Calculated properties

ωB97X-D3(BJ) gives the exit-channel complex of the gas-phase MoOCl3 + H → MoOCl2 + HCl abstraction (triplet) an entropy difference ΔS vs. free reactants (298 K, 1 bar) of -83.5 J/(mol K), a sum of Hirshfeld charges on the atoms of the first reactant of -0.16 e and a fragment spin population of reactant 1 of 1.99.
ωB97X-D3(BJ) gives the product complex of the gas-phase reaction Si(CH3)2(N(CH3)2)2 + Si(OH)(NH2)3 → Si(CH3)2(N(CH3)2)(OSi(NH2)3) + HN(CH3)2 (singlet; second reactant: a molecular model of a silanol on nitride; surface modeled: silicon nitride) an entropy difference ΔS vs. free reactants (298 K, 1 bar) of -178.7 J/(mol K) and a sum of Hirshfeld charges on the atoms of the first reactant of 0.11 e.
ωB97X-D3(BJ) gives the product complex of the gas-phase reaction Ru(cyclo[CHCHCHCHN])(EtCp) + SiH(NH2)3 → RuH(EtCp) + Si(NH2)3(cyclo[NCHCHCHCH]) (singlet; second reactant: a molecular model of a hydride on nitride; surface modeled: silicon nitride) an entropy difference ΔS vs. free reactants (298 K, 1 bar) of -194.6 J/(mol K), a length of the additional Ru-N bond between the two reactants of 2.20 Å, a Mayer bond order of the extra ruthenium–nitrogen bond connecting the two reactant fragments of 0.38 and a sum of Hirshfeld charges on the atoms of the first reactant of -0.19 e.
ωB97X-D3(BJ) gives the reactant complex of the gas-phase oxidative addition Ir(acac)(CO) + CH3OH → IrH(CH3O)(acac)(CO) (singlet; acac: acetylacetonate) an entropy difference ΔS vs. free reactants (298 K, 1 bar) of -165.5 J/(mol K) and a sum of Hirshfeld charges on the atoms of the first reactant of -0.24 e.
ωB97X-D3(BJ) gives the reactant complex of the gas-phase abstraction Rh(C2H4)2(acac) + OH → Rh(CH3C(O)CHC(CH2)O)(C2H4)2 + H2O (doublet; acac: acetylacetonate) an entropy difference ΔS vs. free reactants (298 K, 1 bar) of -131.3 J/(mol K), a length of the additional Rh-O bond between the two reactants of 2.10 Å, a Mayer bond order of the extra rhodium–oxygen bond connecting the two reactant fragments of 0.85, a sum of Hirshfeld charges on the atoms of the first reactant of 0.34 e and a fragment spin population of reactant 1 of 0.74.
ωB97X-D3(BJ) predicts that the reactant complex of the gas-phase abstraction Ru(PhEt)(chd) + H → Ru(cyclo[CH2CHCHCHCHCH])(PhEt) + H2 (doublet; PhEt: ethylbenzene, chd: 1,3-cyclohexadiene) has an entropy difference ΔS vs. free reactants (298 K, 1 bar) of -97.2 J/(mol K), a length of the additional Ru-H bond between the two reactants of 1.56 Å, a Mayer bond order of the extra ruthenium–hydrogen bond connecting the two reactant fragments of 0.83, a sum of Hirshfeld charges on the atoms of the first reactant of 0.07 e and a fragment spin population of reactant 1 of 1.00.
ωB97X-D3(BJ) predicts that the reactant complex of the gas-phase ligand exchange AlH(CH3)2 + SiH2I2 → AlH(CH3)I + SiH2ICH3 (singlet) has an entropy difference ΔS vs. free reactants (298 K, 1 bar) of -160.3 J/(mol K) and a sum of Hirshfeld charges on the atoms of the first reactant of -0.24 e.
ωB97X-D3(BJ) gives the reactant complex (RC) for the ligand-exchange reaction MoO2Br2 + Zn(C2H5)2 → MoO2(C2H5)Br + Zn(C2H5)Br in the gas phase (singlet) an entropy difference ΔS vs. free reactants (298 K, 1 bar) of -171.9 J/(mol K) and a sum of Hirshfeld charges on the atoms of the first reactant of 0.08 e.
ωB97X-D3(BJ) predicts that the product complex of the gas-phase protolysis RhCl3 + HI → RhCl2I + HCl (singlet) (remark: a ground state's spin is unsure) has an entropy difference ΔS vs. free reactants (298 K, 1 bar) of -129.0 J/(mol K).
ωB97X-D3(BJ) gives the reactant complex of the gas-phase abstraction Ni(dmap)2 + H → Ni(CH3N(CH2)CH2CH(CH3)O)(dmap) + H2 (doublet; dmap: 1-dimethylamino-2-propoxide) an entropy difference ΔS vs. free reactants (298 K, 1 bar) of -88.0 J/(mol K), a length of the additional Ni-H bond between the two reactants of 1.44 Å, a Mayer bond order of the extra nickel–hydrogen bond connecting the two reactant fragments of 0.92, a sum of Hirshfeld charges on the atoms of the first reactant of 0.03 e and a fragment spin population of reactant 1 of 0.98.
ωB97X-D3(BJ) gives the product complex for the gas-phase ligand-exchange reaction Hf(CH3O)4 + Al(CH3)3 → Hf(CH3O)3(CH3) + Al(CH3O)(CH3)2 (singlet) an entropy difference ΔS vs. free reactants (298 K, 1 bar) of -184.0 J/(mol K), a length of the additional O-Al bond between the two reactants of 1.83 Å, a Mayer bond order of the extra oxygen–aluminum bond connecting the two reactant fragments of 0.61 and a sum of Hirshfeld charges on the atoms of the first reactant of 0.15 e.
ωB97X-D3(BJ) predicts that the product complex of the gas-phase ligand exchange BCl3 + Al(N(CH3)2)3 → BCl2N(CH3)2 + Al(N(CH3)2)2Cl (singlet) has an entropy difference ΔS vs. free reactants (298 K, 1 bar) of -215.9 J/(mol K), a length of the additional B-N bond between the two reactants of 1.61 Å, a Mayer bond order of the extra boron–nitrogen bond connecting the two reactant fragments of 0.84 and a sum of Hirshfeld charges on the atoms of the first reactant of -0.37 e.
ωB97X-D3(BJ) (ωB97X-V for some structures) gives the reactant complex of the gas-phase protolysis Ni(acac)2 + CH3OH → Ni(CH3O)(acac) + Hacac (triplet; Hacac: acetylacetone (enol), acac: acetylacetonate) (remark: a ground state's spin is unsure) an entropy difference ΔS vs. free reactants (298 K, 1 bar) of -161.0 J/(mol K).
ωB97X-D3(BJ) gives the reactant complex of the gas-phase reaction MoH2Cp2 + HOSiH2OSiH2OH → MoH(OSiH2OSiH2OH)Cp2 + H2 (singlet; second reactant: a molecular model of a pair of neighbouring silanols; surface modeled: silica) an entropy difference ΔS vs. free reactants (298 K, 1 bar) of -184.5 J/(mol K) and a sum of Hirshfeld charges on the atoms of the first reactant of 0.20 e.
ωB97X-D3(BJ) predicts that the product complex for the gas-phase ligand-exchange reaction MoOCl4 + Al(CH3)3 → MoO(CH3)Cl3 + Al(CH3)2Cl (singlet) has an entropy difference ΔS vs. free reactants (298 K, 1 bar) of -177.6 J/(mol K), a length of the additional Cl-Al bond between the two reactants of 2.32 Å, a Mayer bond order of the extra chlorine–aluminum bond connecting the two reactant fragments of 0.56 and a sum of Hirshfeld charges on the atoms of the first reactant of 0.02 e.
ωB97X-D3(BJ) predicts that a ligand-exchange intermediate for TiF4(g) + AlCl3(g) → TiClF3(g) + AlCl2F(g) (singlet, with both the old and the new bonds) has an entropy difference ΔS vs. free reactants (298 K, 1 bar) of -160.9 J/(mol K), a length of the additional Ti-Cl bond between the two reactants of 2.66 Å, a Mayer bond order of the extra titanium–chlorine bond connecting the two reactant fragments of 0.42 and a sum of Hirshfeld charges on the atoms of the first reactant of -0.13 e.
ωB97X-D3(BJ) gives the reactant complex (RC) for the ligand-exchange reaction ZrCl4 + Al(CH3)3 → Zr(CH3)Cl3 + Al(CH3)2Cl in the gas phase (singlet) an entropy difference ΔS vs. free reactants (298 K, 1 bar) of -183.5 J/(mol K), a length of the additional Zr-Al bond between the two reactants of 2.77 Å, a Mayer bond order of the extra zirconium–aluminum bond connecting the two reactant fragments of 0.17, a length of the additional Zr-C bond between the two reactants of 2.59 Å, a Mayer bond order of the extra zirconium–carbon bond connecting the two reactant fragments of 0.39 and a sum of Hirshfeld charges on the atoms of the first reactant of -0.13 e.
ωB97X-D3(BJ) predicts that an intermediate of the gas-phase oxygen transfer Co(CO)3 + N2O → CoO(CO)3 + N2 (doublet, with both the old and the new bonds) (remark: spin-contaminated) has an entropy difference ΔS vs. free reactants (298 K, 1 bar) of -118.0 J/(mol K), a length of the additional Co-N bond between the two reactants of 2.37 Å, a Mayer bond order of the extra cobalt–nitrogen bond connecting the two reactant fragments of 0.25, a sum of Hirshfeld charges on the atoms of the first reactant of 0.39 e and a fragment spin population of reactant 1 of 1.78.
ωB97X-D3(BJ) gives the Al(CH3)2Cl···HCOOH precursor complex on the gas-phase protolysis pathway to Al(HCOO)(CH3)2 + HCl (singlet) an entropy difference ΔS vs. free reactants (298 K, 1 bar) of -174.3 J/(mol K) and a sum of Hirshfeld charges on the atoms of the first reactant of -0.20 e.
ωB97X-D3(BJ) gives the reactant complex (RC) for the ligand-exchange reaction Pt(CH2CHCH2)2 + Zn(C2H5)2 → Pt(CH2CHCH2)(C2H5) + Zn(CH2CHCH2)(C2H5) in the gas phase (singlet) an entropy difference ΔS vs. free reactants (298 K, 1 bar) of -172.5 J/(mol K), a length of the additional Pt-Zn bond between the two reactants of 2.78 Å, a Mayer bond order of the extra platinum–zinc bond connecting the two reactant fragments of 0.18 and a sum of Hirshfeld charges on the atoms of the first reactant of 0.15 e.
ωB97X-D3(BJ) gives the product complex of the gas-phase protolysis Ir(MeCp)(chd) + CH3OH → Ir(CH3O)(chd) + MeCpH (singlet; MeCpH: 1-methylcyclopentadiene, chd: 1,3-cyclohexadiene) an entropy difference ΔS vs. free reactants (298 K, 1 bar) of -164.8 J/(mol K) and a sum of Hirshfeld charges on the atoms of the first reactant of 0.19 e.
ωB97X-D3(BJ) predicts that the product complex for the gas-phase ligand-exchange reaction Al(CH3)3 + AlH3 → AlH(CH3)2 + AlH2(CH3) (singlet) has an entropy difference ΔS vs. free reactants (298 K, 1 bar) of -148.2 J/(mol K), a d(Al–Al) of the additional bond between the reactants of 2.59 Å, a Mayer bond index of the additional Al–Al bond between the reactant fragments of 0.32, a length of the additional Al-H bond between the two reactants of 1.75 Å, a Mayer bond order of the extra aluminum–hydrogen bond connecting the two reactant fragments of 0.45 and a sum of Hirshfeld charges on the atoms of the first reactant of -0.04 e.
ωB97X-D3(BJ) predicts that a ligand-exchange intermediate for MoOCl4(g) + AlI3(g) → MoOCl3I(g) + AlClI2(g) (singlet, with both the old and the new bonds) has an entropy difference ΔS vs. free reactants (298 K, 1 bar) of -170.0 J/(mol K) and a sum of Hirshfeld charges on the atoms of the first reactant of 0.19 e.
ωB97X-D3(BJ) predicts that the reactant complex (RC) for the insertion reaction SiBr4 + SiH2 → SiH2BrSiBr3 in the gas phase (singlet) has an entropy difference ΔS vs. free reactants (298 K, 1 bar) of -123.4 J/(mol K) and a sum of Hirshfeld charges on the atoms of the first reactant of 0.23 e.
ωB97X-D3(BJ) gives the reactant-complex minimum on the gas-phase potential energy surface for HfI4 + C6H5OH → Hf(OC6H5)I3 + HI (singlet; second reactant: a molecular model of a phenolic hydroxyl; surface modeled: an oxidised carbon mask, or a resist) an entropy difference ΔS vs. free reactants (298 K, 1 bar) of -157.8 J/(mol K) and a sum of Hirshfeld charges on the atoms of the first reactant of -0.18 e.
ωB97X-D3(BJ) predicts that the reactant complex of the gas-phase abstraction Ru(EtCp)(dmpd) + H → Ru(CH3C(CH2)CHC(CH2)CH2)(EtCp) + H2 (doublet; dmpd: 2,4-dimethylpentadienyl) has an entropy difference ΔS vs. free reactants (298 K, 1 bar) of -87.4 J/(mol K), a length of the additional Ru-H bond between the two reactants of 1.59 Å, a Mayer bond order of the extra ruthenium–hydrogen bond connecting the two reactant fragments of 0.86, a sum of Hirshfeld charges on the atoms of the first reactant of 0.10 e and a fragment spin population of reactant 1 of 0.96.
ωB97X-D3(BJ) gives the MoF5···HCl precursor complex on the gas-phase protolysis pathway to MoClF4 + HF (doublet) an entropy difference ΔS vs. free reactants (298 K, 1 bar) of -128.7 J/(mol K), a sum of Hirshfeld charges on the atoms of the first reactant of -0.21 e and a fragment spin population of reactant 1 of 0.99.
ωB97X-D3(BJ) gives the pre-reactive complex of the abstraction MoO2Cl2 + CH3 → MoO2Cl + CH3Cl in the gas phase (doublet) an entropy difference ΔS vs. free reactants (298 K, 1 bar) of -118.2 J/(mol K), a length of the additional Mo-C bond between the two reactants of 3.03 Å, a Mayer bond order of the extra molybdenum–carbon bond connecting the two reactant fragments of 0.21, a sum of Hirshfeld charges on the atoms of the first reactant of -0.06 e and a fragment spin population of reactant 1 of 0.13.
ωB97X-D3(BJ) predicts that a ligand-exchange intermediate for HfF4(g) + Al(CH3)3(g) → Hf(CH3)F3(g) + Al(CH3)2F(g) (singlet, with both the old and the new bonds) has an entropy difference ΔS vs. free reactants (298 K, 1 bar) of -168.7 J/(mol K) and a sum of Hirshfeld charges on the atoms of the first reactant of -0.09 e.
ωB97X-D3(BJ) gives the product complex for the gas-phase ligand-exchange reaction Ni(CH2CHCH2)2 + Si2H6 → NiH(CH2CHCH2) + CH2CHCH2SiH2SiH3 (singlet) an entropy difference ΔS vs. free reactants (298 K, 1 bar) of -148.0 J/(mol K), a length of the shorter additional bond between the reactants (Ni-Si) of 2.25 Å, a MBO(Ni–Si) for the shorter additional inter-reactant bond of 0.66, a Ni···Si separation in the longer of the additional bonds joining the reactants of 2.28 Å, a Ni-Si Mayer bond index for the longer of the additional bonds between the reactant fragments of 0.59 and a length of the additional C-Si bond between the two reactants of 2.68 Å.
ωB97X-D3(BJ) (ωB97X-V for some structures) gives the pre-reactive complex for the oxidative addition reaction Ru(C6H6) + SiH2Cl2 → RuH(SiHCl2)(C6H6) in the gas phase (triplet) an entropy difference ΔS vs. free reactants (298 K, 1 bar) of -124.6 J/(mol K).
ωB97X-D3(BJ) predicts that a ligand-exchange intermediate for TaBr5(g) + Al(CH3)3(g) → Ta(CH3)Br4(g) + Al(CH3)2Br(g) (singlet, with both the old and the new bonds) has an entropy difference ΔS vs. free reactants (298 K, 1 bar) of -190.0 J/(mol K), a length of the additional Ta-H bond between the two reactants of 2.29 Å, a Mayer bond order of the extra tantalum–hydrogen bond connecting the two reactant fragments of 0.12 and a sum of Hirshfeld charges on the atoms of the first reactant of 0.04 e.